DFT results

compound & space group & system & functional & substitution energy [eV] \\
\hline
CuAlSeTe & I212121 & Sb substituting for Se, 1 in 8 & r2SCAN & 1.9 \\